crystal & symmetry & method & calculated density [g/cm³] & energy above the convex hull of competing phases [meV atom⁻¹] & energy of cohesion [eV atom⁻¹] \\
\hline
Cs$_3$MgI$_5$ & I4/mcm & r2SCAN+rVV10 & 4.19 & 2 & 2.89 \\